First-principles data

Within r2SCAN, trigonal As2 Ca1 Cd2 (#164) is found to have a volumetric mass density of 5.69 g/cm^3, an energy relative to competing phases of -86 meV atom⁻¹ and an energy of cohesion of 2.74 eV atom⁻¹. When it is measured, the density is 5.74 g/cm³ (CaAl2Si2 type, X-ray density, X-ray diffraction).
ilmenite-type TiSnO3 was studied in PBEsol, where its volumetric mass density equals 4.64 g/cm^3.
tetragonal Ag1 F6 Li2 (#136) was studied in r2SCAN, where its volumetric mass density equals 3.89 g/cm^3, its energy relative to competing phases equals -8 meV atom⁻¹ and its energy of cohesion equals 3.23 eV atom⁻¹.
Cr3F7 (P-1) was studied in r²SCAN+U, where its volumetric mass density equals 3.73 g/cm^3.
cubic Cr1 Li1 O2 (#227) was studied in r2SCAN, where its volumetric mass density equals 4.37 g/cm^3, its energy relative to competing phases equals -127 meV atom⁻¹ and its energy of cohesion equals 5.11 eV atom⁻¹.
cubic Ag1 Co1 Cs2 I6 (#225) (non-spin-polarized) was studied in r2SCAN, where its volumetric mass density equals 5.35 g/cm^3 and its energy of cohesion equals 2.45 eV atom⁻¹.
Within r2SCAN, tetragonal Mn1 Rb1 Te2 (#119) is found to have a volumetric mass density of 4.62 g/cm^3, an energy relative to competing phases of 140 meV atom⁻¹, an energy of cohesion of 2.88 eV atom⁻¹ and an electronic DOS g(EF) of 0.38 per eV per atom.
hexagonal diamond Sn (#194) was studied in r2SCAN, where its volumetric mass density equals 5.57 g/cm^3, its energy relative to competing phases equals 17 meV atom⁻¹, its energy of cohesion equals 3.24 eV atom⁻¹ and its electronic DOS g(EF) equals 0.02 per eV per atom. Experimentally, Sn (I41/amd) has a cohesive energy of 3.14 eV per atom (0 K). Experimentally, Sn (white tin, I41/amd) has a density of 7.28 g/cm³ (293 K).
3R-CuRhO2 was studied in r²SCAN+rVV10, where its volumetric mass density equals 7.12 g/cm^3, its energy relative to competing phases equals -27 meV atom⁻¹ and its energy of cohesion equals 4.74 eV atom⁻¹.
LuAlF6 (P312) was studied in r2SCAN, where its volumetric mass density equals 5.23 g/cm^3, its energy relative to competing phases equals 47 meV atom⁻¹ and its energy of cohesion equals 5.73 eV atom⁻¹.
Within r2SCAN, ThRhSb (F-43m) is found to have a volumetric mass density of 10.07 g/cm^3, an energy relative to competing phases of -118 meV atom⁻¹ and an energy of cohesion of 5.82 eV atom⁻¹.
tetragonal Co2 H1 Hf1 Mn1 (#131) was studied in r2SCAN, where its volumetric mass density equals 9.92 g/cm^3, its energy of cohesion equals 4.56 eV atom⁻¹ and its electronic DOS g(EF) equals 0.20 per eV per atom.